Simulation summary

compound & symmetry & theory & remark & result \\
\hline
Y3GaAl2 & P-3m1 & r2SCAN meta-GGA & - & interband ε2 (3 eV) 15; interband ε2 (5 eV) 4.7 \\
Sc2NiIrGa4 & Amm2 & r2SCAN meta-GGA & metallic, and in good metals electrons carry most of the heat & bulk over shear modulus 2.33; longitudinal sound speed 4.98 km/s; transverse sound speed 2.60 km/s; mean sound speed 2.91 km/s; Debye temperature 344 K; minimum lattice thermal conductivity 0.89 W/(m K) \\
Mn5YGe3 & Cmcm & r2SCAN meta-GGA & - & net moment 0.00 μB/atom \\
Ga2Au8Ge & C2/m & r2SCAN meta-GGA & - & states at the Fermi level 0.28 per eV per atom \\
PtSi4P4 & P1 & r2SCAN meta-GGA & - & nearest neighbours (Si–P) 2.21 Å; nearest neighbours (Pt–Si) 2.35 Å \\
Al8Cr3 & C2/m & r2SCAN meta-GGA & - & shear modulus 81.3 GPa; Young's modulus 191 GPa; Poisson ratio 0.17; density 3.79 g/cm³; hydrostatic bulk modulus 97.6 GPa; universal anisotropy index 0.39 \\
BaSrS2O6 & C2/c & HSE06 hybrid DFT & - & calculated least direct gap 5.99 eV; calculated band gap with spin-orbit coupling 5.94 eV \\
Ir2MgCa2 & Immm & r2SCAN meta-GGA & - & unscreened plasma energy of free electrons 4.17 eV; least unscreened plasma energy over polarisations 2.80 eV; lowest plasmon 7.29 eV; sunlight absorbed by an opaque piece 49 %; daylight through a 10 nm film 34 %; width of hyperbolic range 0.00 eV \\